Simulation summary

α-PbO, 2D sheet, 3-layer; LDA; cleaving energy 0.33 J/m²